Calculated properties

Task: estimate the PBEsol at r²SCAN's lattice result for F on O's site in monoclinic HfO2 [P21/c] (charge +1, at a 3-fold site of O, C1 symmetry).
Answer: mean distance from F to 2 Hf neighbours (for the defect's F) 2.169 Å